Computed values

monoclinic CsKTi2O12I2 [No. 5] / DFT (PBEsol) / E_form: -1.7 eV/atom
tetragonal Ba3O2 [No. 109] / TM / computed band gap: 0.0 eV
tetragonal YPd6Sb [No. 123] / BEEF-vdW / atomic volume: 17 A^3/atom
Np2Pd2In [P4/mbm], Sn substituting for In, 1 in 6 / HSE06 hybrid DFT (remark: not the ground state; doubtful: it includes the strain energy of another functional's geometry) / substitutional energy: -1.5 eV
ZnTa2O6 [P42/mnm] / DFT (PBEsol) / compression modulus: 202 GPa
triclinic Hf2NiP [No. 2], As substitutional on P (AsP), substituted fraction x = 1/8 / BEEF-vdW / DOS within ~0.4 eV of EF: 0.656 states/eV per atom
cubic NbIrNi4 [No. 216], neutral Ir vacancy defect (VIr), supercell size: 24 atoms / DFT (PBEsol) / DOS within ~0.4 eV of EF: 1.077 states/eV per atom
hexagonal NaLiTe [No. 189], As substitutional on Te (AsTe) (next to 6 Li and 3 Na), substituted fraction x = 1/9 / r2SCAN meta-GGA / net spin magnetic moment per cell: 0.998 μ_B / largest atomic spin magnetic moment: 0.372 μ_B
PtPd2Au [C2/m] / HSE06 hybrid DFT / DOS within ~0.4 eV of EF: 0.847 states/eV per atom
(100) tetragonal NbPd2 surface [No. 139], 10.0 Å thick layer / HSE06 hybrid DFT / computed band gap: 0.0 eV
rhombohedral Nb3N2 [No. 167], neutral H at an interstitial site (H_{i}), supercell size: 40 atoms / HSE06 hybrid DFT / DOS within ~0.4 eV of EF: 0.366 states/eV per atom
Ni6In2SnSb [P-6m2] / DFT (PBEsol) / E_form: -0.2 eV/atom
monoclinic Rb4Mg2IClBr6 [No. 12] / PET-OMAD-S (machine-learned potential) / Voigt–Reuss–Hill shear modulus: 7.74 GPa / Young's modulus (Voigt–Reuss–Hill average): 20.17 GPa / maximum phonon frequency at Γ (simulation cell): 256.0 cm^-1 / ΔH_mix relative to Rb2MgClBr3 (Immm) and Rb2MgIBr3 (Immm): -0.739 meV atom⁻¹ / VRH Poisson's ratio: 0.303 / polycrystalline longitudinal elastic wave velocity vl: 2.769 km/s
(101) tetragonal TaSn2 surface [No. 140], 8.6 Å thick layer / r2SCAN meta-GGA / computed band gap: 0.0 eV
Ga6Al2N5P3 [Pm], C substituting for P (site 1 of 3), 1 in 6 / WC (remark: doubtful: it includes the strain energy of another functional's geometry) / substitutional energy: 1.4 eV
MnSi2 [I4/mmm], (001) surface, 7.3 Å film / r2SCAN meta-GGA / computed band gap: 0.0 eV